Calculated properties

[HSE06] near-interface N_O plus H in an a-HfO2/a-InGa3Zn2O8 stack, 0.6 Å into the amorphous InGa3Zn2O8 from interface 1 (remark: one site in one model; the passivant doesn't stay bonded at the defect; this method missed its lab check): isotropic N-14 hyperfine coupling constant of the atom with the largest spin density, charge state +5 = 47.9 MHz
[HSE06] nitrogen dangling bond with two Si neighbours and one Ga neighbour plus an added H atom, near the interface of Si3N4 grown on the polar faces of Al0.25Ga0.75N, 1.1 Å into the amorphous Si3N4 from interface 1, the metal face, (0001), of Al0.25Ga0.75N against Si3N4 (remark: one site in one model; this method missed its lab check): isotropic N-14 hyperfine coupling constant of the atom with the largest spin density, charge state +1 = 28.3 MHz